DFT results

When Ba3Rh [Cmcm, No. 63] is calculated with SevenNet-l3i5 (machine-learned potential), the heat of formation is -0.27 eV per atom. When the (11-20) V3WAl2C2 surface [P3m1, No. 156] (7.3 Å film) is calculated with PBEsol, the mean density of states in a window of roughly ±0.2 eV centred on E_F is 0.681 states/eV per atom.